{"formula": "reduced-density amorphous InGaZnO₄ (ρ = 4.75 g cm⁻³)", "case": "O atom (bonded to 3 In; 2.87 Å from the defect) at interstitial H (charge -1; as a hydroxyl; nearest metals In at 2.5 Å, Zn at 2.5 Å, In at 2.8 Å, Ga at 2.9 Å and In at 3.0 Å)", "xc": "HSE06 on r2SCAN geometries", "remark": "such values missed their lab check; a learned potential made the glass; metals trap two of the electrons, and in HSE06 such forms are almost never as stable as charge +1", "C_Q (e²qQ/h) of ¹⁷O [MHz]": 5.54}